First-principles data

| crystal | symmetry | system | theory | remark | result | measured |
|---|---|---|---|---|---|---|
| Ni3Ru7 | P-6m2 | cobalt-on-ruthenium substitution (Co_Ru) (site 2 of 4), 4.76% Co | TASK | - | density of states within about 0.4 eV of the Fermi energy 1.034 states/eV per atom; near-E_F spin polarization -29.40 %; total spin magnetic moment of the cell 9.57 μ_B; largest atomic spin magnetic moment 1.835 μ_B | - |
| Pt4Ca3Si2 | C2/m | arsenic-on-silicon substitution (As_Si), 1 in 6 | PBEsol | - | substitution energy E_sub 0.26 eV | - |
| AlB3N2P2 | Cm | atomically thin sheet, 1 layer | rev-vdW-DF2 | - | calculated energy gap 1.77 eV | - |
| YZr3Al8 | R3m | Sc substituting for Zr (next to 12 Al and 4 Zr), 1 in 12 | HSE06 | - | density of states within about 0.4 eV of the Fermi energy 0.309 states/eV per atom | - |
| bromellite (beryllia) | - | - | rev-vdW-DF2 | - | calculated max. energy gap near E_F 7.785 eV; calculated energy gap between occupied and unoccupied states 7.785 eV | band gap 10.5 eV (wurtzite, approximate value) |
| HBiSe2O6 | - | atomically thin sheet | r2SCAN | doubtful | E_vac − E_CBM 1.97 eV | - |
| Pd6AgYO8 | Pm-3 | neutral palladium vacancy (V_Pd), 32-atom cell, from the pure elements | vdW-DF-cx | doubtful: it includes the strain energy of another functional's geometry | formation energy 1.63 eV | - |
| InHf6N | R-3 | neutral nitrogen vacancy (V_N), 32-atom cell, from the pure elements | PET-OMat-S (machine-learned potential) | - | formation energy 3.75 eV | - |
| In2Ag2TeS3 | C2 | - | PBEsol | doubtful: the gap is so narrow that the bands may be inverted | conduction-band effective mass 0.05 m₀ | - |
| PdScSi | - | (11-20)-oriented slab, about 11 Å thick (on the ordered crystal's own axes), with Au for the outermost Pd | HSE06 | - | work function 4.52 eV | - |
| Zr5GeSb3 | P63/mcm | - | r2SCAN+SOC | - | density of states within about 0.4 eV of the Fermi energy 0.450 states/eV per atom | - |
| WNa3O4Cl | P4/nmm | sulfur-on-oxygen substitution (S_O), 1 in 16 | CAM-B3LYP | - | calculated max. energy gap near E_F 7.875 eV; calculated energy gap between occupied and unoccupied states 7.875 eV | - |
| indium vanadate-I | - | - | vdW-DF2 | doubtful: it includes the strain energy of another functional's geometry | heat of formation -2.28 eV/atom | - |
| SbTe5 | P2/m | neutral Te-on-Sb antisite, 48-atom cell, Sb-rich | MS0 | doubtful: it includes the strain energy of another functional's geometry | formation energy 0.18 eV | - |
| MnWN2 | P63/mmc | Sn substituting for W, 1 in 8 | HSE06 | doubtful: the cells may be in different spin or electronic states, so their differences needn't come from the stated change | density of states within about 0.4 eV of the Fermi energy 0.200 states/eV per atom; near-E_F spin polarization 64.27 %; total spin magnetic moment of the cell 29.98 μ_B; largest atomic spin magnetic moment 3.784 μ_B | - |
| Sb2S3 (antimony sulfide) | - | atomically thin sheet | HSE06@PBE | - | calculated max. energy gap near E_F 1.738 eV; calculated energy gap between occupied and unoccupied states 1.738 eV | - |
| SiSn | Fmmm | - | r2SCAN+D3(BJ)+SOC | - | density of states within about 0.4 eV of the Fermi energy 0.093 states/eV per atom | - |
| AlTa2C(11-20) | R3m | 7.7 Å film | r2SCAN | - | mean nearest-neighbour distance 2.276 angstrom; height difference between the highest and lowest nuclei in the film 6.095 angstrom; smallest interatomic separation 2.045 angstrom | - |
| Nb4SrLi3O12 | Im-3 | neutral lithium vacancy (V_Li), 40-atom cell | r2SCAN+rVV10 | - | density of states within about 0.4 eV of the Fermi energy 0.116 states/eV per atom | - |
| WCr | - | (001) film, about 13 Å thick ({110} on the underlying cubic axes), with Ti for the outermost Cr | PBEsol | - | density of states within about 0.2 eV of the Fermi energy 0.764 states/eV per atom | - |
| Ga3AlP2Sb2 | P3m1 | - | r2SCAN | - | density of states within about 0.2 eV of the Fermi energy 0.024 states/eV per atom | - |
| VBa2PO7 | Cm | neutral oxygen self-interstitial (O_i), 33-atom cell, from the pure elements | HSE06 | - | formation energy 0.87 eV | - |
| In4Cu3Ni5 | P2/m | - | r2SCAN-L | - | density of states within about 0.4 eV of the Fermi energy 0.518 states/eV per atom | - |
| K2MgGeS4 | C2 | In substituting for Ge, 1 in 4 | HSE06 | - | calculated max. energy gap near E_F 3.400 eV; calculated energy gap between occupied and unoccupied states 0.240 eV; total spin magnetic moment of the cell 1 μ_B; largest atomic spin magnetic moment 0.128 μ_B | - |